Simulation summary

Cr8Re in I4/mmm was studied in r2SCAN, for the best-conducting or the mean polarisation (remark: above a zero of ε1 at 0.58 eV that is too damped to count), where its energy of the lowest-lying plasmon mode for the most conducting or the mean polarization equals 15.98 eV.
HgPb7 in Fm-3m, no. 225 was studied in r2SCAN, for the best-conducting or the mean polarisation, where its energy of the lowest-lying plasmon mode for the most conducting or the mean polarization equals 12.35 eV.